Relaxed structures from a DFT study of interstitial Ag at the 30° Shockley partial in Ge (Fd-3m)

They can include metastable forms and reference structures, such as a clean host or a free molecule. Learned potentials proposed many of the starting structures, and made any amorphous part.

The defect in the perfect supercell (AgGe576, charge +1), relaxed in r2SCAN:
577
Lattice="20.8635 -19.6703 0 20.8635 19.6703 0 0 0 16.0607" pbc="T T T"
Ge 13.77 9.788 -0.002
Ge 16.226 13.259 -0.002
Ge 19.704 -16.387 2.006
Ge 19.702 -13.93 2.006
Ge 26.651 -13.935 2.006
Ge 15.067 -13.111 2.006
Ge 22.02 -13.112 2.006
Ge 15.067 -10.653 2.005
Ge 22.018 -10.654 2.006
Ge 28.952 -10.658 2.012
Ge 10.433 -9.833 2.005
Ge 17.384 -9.834 2.006
Ge 24.334 -9.835 2.006
Ge 31.263 -9.829 2.03
Ge 10.433 -7.375 2.006
Ge 17.385 -7.376 2.006
Ge 24.336 -7.377 2.006
Ge 31.279 -7.37 2.009
Ge 12.75 -6.556 2.006
Ge 19.702 -6.558 2.006
Ge 26.652 -6.555 2.006
Ge 33.594 -6.543 2.028
Ge 5.797 -4.097 2.006
Ge 12.749 -4.099 2.006
Ge 19.703 -4.1 2.006
Ge 26.655 -4.098 2.006
Ge 33.602 -4.085 2.009
Ge 8.114 -3.279 2.006
Ge 15.067 -3.281 2.006
Ge 22.021 -3.281 2.006
Ge 28.972 -3.275 2.006
Ge 35.915 -3.251 2.03
Ge 1.161 -0.812 2.007
Ge 8.111 -0.821 2.006
Ge 15.067 -0.823 2.006
Ge 22.023 -0.824 2.006
Ge 28.974 -0.817 2.006
Ge 35.926 -0.795 2.012
Ge 3.479 0.003 2.006
Ge 10.429 -0.005 2.006
Ge 17.386 -0.006 2.006
Ge 24.34 -0.002 2.006
Ge 31.291 0.005 2.006
Ge 38.249 0.009 2.008
Ge 3.475 2.461 2.006
Ge 10.425 2.453 2.007
Ge 17.387 2.451 2.007
Ge 24.342 2.456 2.006
Ge 31.294 2.463 2.006
Ge 38.248 2.467 2.006
Ge 5.792 3.278 2.006
Ge 12.745 3.267 2.007
Ge 19.707 3.266 2.007
Ge 26.659 3.278 2.006
Ge 33.611 3.284 2.006
Ge 12.74 5.725 2.012
Ge 19.715 5.723 2.007
Ge 26.662 5.736 2.006
Ge 33.612 5.742 2.006
Ge 15.065 6.525 2.007
Ge 8.105 6.553 2.008
Ge 22.029 6.551 2.006
Ge 28.978 6.558 2.006
Ge 15.043 8.981 2.045
Ge 22.038 9.009 2.007
Ge 28.98 9.016 2.006
Ge 24.353 9.836 2.007
Ge 17.41 12.328 2.045
Ge 24.347 12.294 2.007
Ge 19.732 13.127 2.007
Ge 26.664 13.115 2.006
Ge 19.712 15.585 2.012
Ge 22.03 16.4 2.007
Ge 17.452 9.788 2.119
Ge 20.864 -19.666 4.014
Ge 20.861 -17.208 4.014
Ge 23.179 -16.39 4.014
Ge 16.226 -13.929 4.014
Ge 23.177 -13.933 4.014
Ge 18.543 -13.111 4.013
Ge 25.494 -13.114 4.014
Ge 11.592 -10.653 4.013
Ge 18.542 -10.653 4.013
Ge 25.487 -10.656 4.016
Ge 13.909 -9.834 4.013
Ge 20.86 -9.835 4.013
Ge 27.802 -9.834 4.02
Ge 13.909 -7.376 4.013
Ge 20.86 -7.377 4.013
Ge 27.808 -7.376 4.015
Ge 9.275 -6.556 4.013
Ge 16.226 -6.557 4.013
Ge 23.178 -6.558 4.013
Ge 30.124 -6.553 4.019
Ge 9.273 -4.098 4.013
Ge 16.226 -4.099 4.013
Ge 23.18 -4.1 4.013
Ge 30.129 -4.094 4.015
Ge 37.091 -4.084 4.022
Ge 4.64 -3.276 4.014
Ge 11.591 -3.28 4.013
Ge 18.544 -3.281 4.013
Ge 25.496 -3.278 4.013
Ge 32.446 -3.269 4.019
Ge 4.636 -0.818 4.014
Ge 11.589 -0.822 4.014
Ge 18.546 -0.824 4.014
Ge 25.499 -0.82 4.013
Ge 32.45 -0.811 4.015
Ge 39.409 -0.812 4.015
Ge 6.954 0 4.014
Ge 13.908 -0.005 4.014
Ge 20.864 -0.007 4.013
Ge 27.816 0.001 4.013
Ge 34.765 0.014 4.02
Ge 6.951 2.458 4.014
Ge 13.907 2.452 4.015
Ge 20.867 2.45 4.015
Ge 27.818 2.459 4.013
Ge 34.769 2.47 4.016
Ge 9.269 3.275 4.014
Ge 16.227 3.266 4.016
Ge 23.183 3.275 4.013
Ge 30.135 3.281 4.013
Ge 37.089 3.284 4.014
Ge 9.265 5.734 4.015
Ge 16.225 5.723 4.021
Ge 23.187 5.733 4.015
Ge 30.137 5.739 4.013
Ge 18.552 6.519 4.022
Ge 11.583 6.552 4.017
Ge 25.504 6.556 4.013
Ge 32.454 6.56 4.013
Ge 11.578 9.01 4.022
Ge 25.509 9.014 4.015
Ge 13.89 9.843 4.035
Ge 20.9 9.841 4.022
Ge 27.824 9.837 4.013
Ge 13.9 12.299 4.023
Ge 20.875 12.3 4.021
Ge 27.821 12.294 4.014
Ge 16.213 13.128 4.035
Ge 23.193 13.117 4.016
Ge 23.186 15.576 4.015
Ge 18.547 16.4 4.017
Ge 18.607 8.972 4.108
Ge 19.702 -16.389 6.021
Ge 19.701 -13.931 6.021
Ge 26.653 -13.934 6.021
Ge 15.066 -13.11 6.021
Ge 22.019 -13.112 6.021
Ge 15.067 -10.653 6.021
Ge 22.016 -10.655 6.022
Ge 28.966 -10.656 6.023
Ge 10.435 -9.833 6.02
Ge 17.384 -9.834 6.021
Ge 24.332 -9.835 6.023
Ge 31.282 -9.834 6.025
Ge 10.433 -7.375 6.021
Ge 17.384 -7.376 6.021
Ge 24.334 -7.377 6.021
Ge 31.287 -7.375 6.022
Ge 12.751 -6.556 6.021
Ge 19.702 -6.558 6.021
Ge 26.651 -6.555 6.022
Ge 33.603 -6.55 6.028
Ge 5.798 -4.097 6.021
Ge 12.75 -4.099 6.021
Ge 19.703 -4.101 6.021
Ge 26.654 -4.097 6.021
Ge 33.609 -4.091 6.022
Ge 8.115 -3.277 6.021
Ge 15.067 -3.281 6.021
Ge 22.021 -3.282 6.02
Ge 28.971 -3.275 6.022
Ge 35.925 -3.267 6.026
Ge 1.159 -0.816 6.021
Ge 8.113 -0.82 6.021
Ge 15.067 -0.823 6.021
Ge 22.024 -0.826 6.02
Ge 28.974 -0.817 6.021
Ge 35.929 -0.81 6.023
Ge 3.477 0.002 6.021
Ge 10.431 -0.002 6.021
Ge 17.386 -0.007 6.022
Ge 24.34 -0.002 6.02
Ge 31.29 0.006 6.022
Ge 38.248 0.006 6.022
Ge 3.475 2.46 6.021
Ge 10.429 2.456 6.021
Ge 17.388 2.45 6.023
Ge 24.343 2.456 6.02
Ge 31.293 2.464 6.021
Ge 38.248 2.464 6.021
Ge 5.793 3.278 6.021
Ge 12.747 3.274 6.021
Ge 19.708 3.263 6.025
Ge 26.66 3.278 6.02
Ge 33.609 3.286 6.022
Ge 12.746 5.732 6.023
Ge 19.716 5.718 6.031
Ge 26.663 5.736 6.021
Ge 33.612 5.743 6.021
Ge 8.107 6.556 6.022
Ge 15.064 6.551 6.024
Ge 22.029 6.552 6.023
Ge 28.979 6.558 6.02
Ge 15.063 9.009 6.028
Ge 22.043 9.011 6.031
Ge 28.983 9.016 6.02
Ge 17.377 9.842 6.043
Ge 24.357 9.836 6.025
Ge 17.39 12.301 6.028
Ge 24.349 12.295 6.024
Ge 19.708 13.119 6.024
Ge 26.665 13.116 6.022
Ge 19.707 15.578 6.023
Ge 22.025 16.396 6.022
Ge 20.863 -19.667 8.028
Ge 20.861 -17.209 8.028
Ge 23.179 -16.391 8.028
Ge 16.225 -13.93 8.028
Ge 23.177 -13.933 8.028
Ge 18.543 -13.111 8.028
Ge 25.495 -13.114 8.028
Ge 11.592 -10.651 8.028
Ge 18.541 -10.654 8.028
Ge 25.491 -10.656 8.028
Ge 13.909 -9.833 8.028
Ge 20.858 -9.835 8.028
Ge 27.808 -9.834 8.028
Ge 13.909 -7.376 8.028
Ge 20.859 -7.377 8.028
Ge 27.81 -7.376 8.028
Ge 9.276 -6.555 8.028
Ge 16.226 -6.557 8.028
Ge 23.176 -6.557 8.028
Ge 30.127 -6.553 8.028
Ge 9.274 -4.097 8.028
Ge 16.226 -4.1 8.028
Ge 23.179 -4.1 8.028
Ge 30.131 -4.095 8.028
Ge 37.089 -4.091 8.028
Ge 4.639 -3.276 8.028
Ge 11.591 -3.279 8.028
Ge 18.544 -3.283 8.028
Ge 25.495 -3.278 8.028
Ge 32.447 -3.272 8.028
Ge 4.636 -0.818 8.028
Ge 11.59 -0.821 8.028
Ge 18.546 -0.826 8.028
Ge 25.498 -0.82 8.028
Ge 32.451 -0.814 8.028
Ge 39.408 -0.814 8.028
Ge 6.954 0 8.028
Ge 13.908 -0.003 8.028
Ge 20.865 -0.011 8.028
Ge 27.815 0.002 8.028
Ge 34.767 0.009 8.028
Ge 20.87 2.445 8.028
Ge 6.952 2.458 8.028
Ge 13.908 2.455 8.028
Ge 27.818 2.46 8.028
Ge 34.77 2.466 8.028
Ge 9.27 3.277 8.028
Ge 16.226 3.272 8.028
Ge 23.185 3.273 8.028
Ge 30.134 3.282 8.028
Ge 37.088 3.283 8.028
Ge 9.267 5.735 8.028
Ge 16.228 5.73 8.028
Ge 23.189 5.731 8.028
Ge 30.137 5.74 8.028
Ge 18.546 6.548 8.028
Ge 11.585 6.555 8.028
Ge 25.506 6.555 8.028
Ge 32.453 6.562 8.028
Ge 11.583 9.013 8.028
Ge 18.555 9.008 8.028
Ge 25.515 9.013 8.028
Ge 13.9 9.837 8.028
Ge 20.871 9.837 8.028
Ge 27.829 9.837 8.028
Ge 13.906 12.295 8.028
Ge 20.87 12.295 8.028
Ge 27.823 12.295 8.028
Ge 16.222 13.12 8.028
Ge 23.187 13.116 8.028
Ge 23.184 15.575 8.028
Ge 18.544 16.398 8.028
Ge 19.702 -16.389 10.036
Ge 19.701 -13.931 10.036
Ge 26.653 -13.934 10.035
Ge 15.066 -13.11 10.036
Ge 22.019 -13.112 10.036
Ge 15.067 -10.653 10.036
Ge 22.016 -10.655 10.035
Ge 28.966 -10.656 10.034
Ge 10.435 -9.833 10.037
Ge 17.384 -9.834 10.036
Ge 24.332 -9.835 10.034
Ge 31.282 -9.834 10.031
Ge 10.433 -7.375 10.036
Ge 17.384 -7.376 10.036
Ge 24.334 -7.377 10.035
Ge 31.287 -7.375 10.034
Ge 12.751 -6.556 10.036
Ge 19.702 -6.558 10.036
Ge 26.651 -6.555 10.034
Ge 33.603 -6.55 10.029
Ge 5.798 -4.097 10.035
Ge 12.75 -4.099 10.036
Ge 19.703 -4.1 10.036
Ge 26.654 -4.097 10.035
Ge 33.609 -4.091 10.034
Ge 8.115 -3.277 10.036
Ge 15.067 -3.281 10.036
Ge 22.021 -3.282 10.037
Ge 28.971 -3.275 10.035
Ge 35.925 -3.267 10.031
Ge 1.159 -0.816 10.035
Ge 8.113 -0.82 10.036
Ge 15.067 -0.823 10.035
Ge 22.024 -0.826 10.037
Ge 28.974 -0.817 10.036
Ge 35.929 -0.81 10.034
Ge 3.477 0.002 10.036
Ge 10.431 -0.002 10.036
Ge 17.386 -0.007 10.035
Ge 24.34 -0.002 10.036
Ge 31.29 0.006 10.034
Ge 38.248 0.006 10.035
Ge 3.475 2.46 10.036
Ge 10.429 2.456 10.035
Ge 17.388 2.45 10.033
Ge 24.343 2.456 10.036
Ge 31.293 2.464 10.035
Ge 38.248 2.464 10.036
Ge 5.793 3.278 10.036
Ge 12.747 3.274 10.035
Ge 19.708 3.262 10.032
Ge 26.66 3.278 10.036
Ge 33.609 3.286 10.034
Ge 12.745 5.732 10.034
Ge 19.716 5.718 10.025
Ge 26.663 5.736 10.036
Ge 33.612 5.743 10.035
Ge 8.107 6.556 10.035
Ge 15.064 6.551 10.033
Ge 22.029 6.552 10.034
Ge 28.979 6.558 10.036
Ge 15.063 9.009 10.029
Ge 22.043 9.011 10.025
Ge 28.983 9.016 10.037
Ge 17.377 9.842 10.013
Ge 24.357 9.836 10.032
Ge 17.39 12.301 10.029
Ge 24.349 12.295 10.033
Ge 19.708 13.119 10.033
Ge 26.665 13.116 10.035
Ge 19.707 15.578 10.034
Ge 22.025 16.396 10.035
Ge 18.607 8.971 11.948
Ge 20.864 -19.666 12.043
Ge 20.861 -17.208 12.043
Ge 23.179 -16.39 12.043
Ge 16.225 -13.929 12.043
Ge 23.177 -13.933 12.043
Ge 18.543 -13.111 12.043
Ge 25.494 -13.114 12.042
Ge 11.592 -10.652 12.044
Ge 18.542 -10.653 12.043
Ge 25.487 -10.656 12.041
Ge 13.909 -9.834 12.044
Ge 20.86 -9.835 12.043
Ge 27.802 -9.834 12.037
Ge 13.909 -7.376 12.044
Ge 20.86 -7.377 12.044
Ge 27.808 -7.376 12.041
Ge 9.275 -6.556 12.043
Ge 16.226 -6.557 12.044
Ge 23.178 -6.558 12.044
Ge 30.124 -6.553 12.038
Ge 9.273 -4.098 12.043
Ge 16.226 -4.099 12.044
Ge 23.18 -4.1 12.044
Ge 30.129 -4.094 12.042
Ge 37.091 -4.084 12.035
Ge 4.64 -3.276 12.043
Ge 11.591 -3.28 12.043
Ge 18.544 -3.281 12.044
Ge 25.496 -3.278 12.043
Ge 32.446 -3.269 12.038
Ge 4.636 -0.818 12.043
Ge 11.589 -0.822 12.043
Ge 18.546 -0.824 12.043
Ge 25.499 -0.82 12.044
Ge 32.45 -0.811 12.041
Ge 39.409 -0.812 12.042
Ge 6.954 0 12.043
Ge 13.908 -0.005 12.043
Ge 20.864 -0.007 12.043
Ge 27.816 0.001 12.043
Ge 34.765 0.015 12.037
Ge 6.951 2.458 12.043
Ge 13.907 2.453 12.042
Ge 20.867 2.451 12.042
Ge 27.818 2.459 12.044
Ge 34.769 2.47 12.041
Ge 9.269 3.275 12.043
Ge 16.227 3.266 12.041
Ge 23.183 3.275 12.043
Ge 30.135 3.281 12.044
Ge 37.089 3.284 12.043
Ge 9.265 5.734 12.042
Ge 16.225 5.724 12.036
Ge 23.188 5.733 12.042
Ge 30.137 5.739 12.044
Ge 18.552 6.519 12.034
Ge 11.583 6.552 12.04
Ge 25.504 6.556 12.043
Ge 32.454 6.56 12.044
Ge 11.578 9.01 12.035
Ge 25.508 9.014 12.042
Ge 13.89 9.843 12.022
Ge 20.9 9.841 12.034
Ge 27.824 9.836 12.043
Ge 13.9 12.299 12.034
Ge 20.875 12.3 12.036
Ge 27.821 12.294 12.043
Ge 16.213 13.128 12.022
Ge 23.192 13.117 12.041
Ge 23.186 15.576 12.042
Ge 18.547 16.4 12.04
Ge 17.453 9.788 13.937
Ge 28.952 -10.658 14.045
Ge 31.263 -9.829 14.027
Ge 31.279 -7.37 14.048
Ge 33.594 -6.543 14.029
Ge 33.602 -4.085 14.048
Ge 35.914 -3.25 14.027
Ge 35.926 -0.795 14.045
Ge 38.249 0.009 14.049
Ge 17.387 2.451 14.049
Ge 19.707 3.266 14.05
Ge 12.74 5.725 14.045
Ge 19.715 5.724 14.049
Ge 15.065 6.525 14.049
Ge 8.105 6.553 14.049
Ge 15.043 8.981 14.012
Ge 22.038 9.009 14.049
Ge 24.353 9.836 14.049
Ge 17.41 12.328 14.012
Ge 24.347 12.294 14.049
Ge 19.732 13.127 14.05
Ge 19.712 15.585 14.045
Ge 19.704 -16.387 14.05
Ge 19.702 -13.93 14.051
Ge 26.651 -13.935 14.05
Ge 15.067 -13.111 14.051
Ge 22.02 -13.112 14.051
Ge 15.067 -10.653 14.051
Ge 22.018 -10.654 14.051
Ge 10.433 -9.833 14.051
Ge 17.384 -9.834 14.051
Ge 24.334 -9.835 14.051
Ge 10.432 -7.376 14.051
Ge 17.385 -7.376 14.051
Ge 24.336 -7.377 14.051
Ge 12.75 -6.556 14.051
Ge 19.702 -6.557 14.051
Ge 26.652 -6.555 14.05
Ge 5.797 -4.097 14.051
Ge 12.749 -4.099 14.051
Ge 19.703 -4.1 14.051
Ge 26.655 -4.098 14.051
Ge 8.114 -3.279 14.051
Ge 15.067 -3.281 14.051
Ge 22.021 -3.281 14.051
Ge 28.972 -3.275 14.05
Ge 1.161 -0.812 14.05
Ge 8.111 -0.821 14.051
Ge 15.067 -0.823 14.051
Ge 22.023 -0.823 14.051
Ge 28.974 -0.817 14.051
Ge 3.479 0.003 14.05
Ge 10.429 -0.005 14.051
Ge 17.386 -0.006 14.051
Ge 24.34 -0.002 14.051
Ge 31.291 0.005 14.05
Ge 3.475 2.461 14.05
Ge 10.425 2.453 14.05
Ge 24.342 2.456 14.051
Ge 31.294 2.463 14.051
Ge 38.248 2.467 14.05
Ge 5.792 3.278 14.05
Ge 12.745 3.267 14.05
Ge 26.659 3.278 14.051
Ge 33.611 3.284 14.051
Ge 26.662 5.736 14.051
Ge 33.612 5.742 14.051
Ge 22.029 6.551 14.05
Ge 28.978 6.558 14.051
Ge 28.98 9.016 14.051
Ge 26.664 13.115 14.051
Ge 22.03 16.4 14.05
Ge 20.871 -19.658 16.059
Ge 20.865 -17.202 16.059
Ge 23.182 -16.387 16.059
Ge 16.226 -13.929 16.059
Ge 23.179 -13.93 16.059
Ge 18.543 -13.111 16.059
Ge 25.496 -13.112 16.059
Ge 11.591 -10.653 16.059
Ge 18.543 -10.653 16.059
Ge 25.491 -10.655 16.059
Ge 13.909 -9.834 16.059
Ge 20.86 -9.834 16.059
Ge 27.807 -9.833 16.059
Ge 13.909 -7.376 16.059
Ge 20.86 -7.377 16.059
Ge 27.809 -7.376 16.059
Ge 9.274 -6.556 16.059
Ge 16.226 -6.557 16.059
Ge 23.178 -6.557 16.059
Ge 30.125 -6.552 16.059
Ge 9.273 -4.098 16.059
Ge 16.226 -4.099 16.059
Ge 23.18 -4.1 16.059
Ge 30.129 -4.094 16.059
Ge 37.089 -3.969 16.059
Ge 4.639 -3.277 16.059
Ge 11.59 -3.28 16.059
Ge 18.544 -3.281 16.059
Ge 25.496 -3.278 16.059
Ge 32.446 -3.27 16.059
Ge 4.634 -0.82 16.059
Ge 11.588 -0.822 16.059
Ge 18.545 -0.823 16.059
Ge 25.499 -0.82 16.059
Ge 32.45 -0.812 16.059
Ge 39.415 -0.796 16.059
Ge 6.952 -0.003 16.059
Ge 13.907 -0.005 16.059
Ge 20.863 -0.006 16.059
Ge 27.816 0.001 16.059
Ge 34.767 0.01 16.059
Ge 6.946 2.453 16.059
Ge 13.905 2.452 16.059
Ge 20.867 2.452 16.059
Ge 27.818 2.459 16.059
Ge 34.77 2.467 16.059
Ge 9.264 3.266 16.059
Ge 16.226 3.264 16.059
Ge 23.183 3.275 16.059
Ge 30.135 3.281 16.059
Ge 37.089 3.283 16.059
Ge 9.252 5.722 16.059
Ge 16.227 5.721 16.059
Ge 23.187 5.733 16.059
Ge 30.137 5.739 16.059
Ge 11.575 6.521 16.059
Ge 18.547 6.526 16.059
Ge 25.504 6.556 16.059
Ge 32.454 6.56 16.059
Ge 11.468 8.973 16.059
Ge 18.593 8.981 16.058
Ge 25.507 9.014 16.059
Ge 20.893 9.842 16.059
Ge 27.823 9.836 16.059
Ag 16.222 10.657 16.058
Ge 13.859 12.329 16.059
Ge 20.877 12.298 16.059
Ge 27.821 12.294 16.059
Ge 23.194 13.118 16.059
Ge 23.185 15.576 16.059
Ge 18.573 16.419 16.059
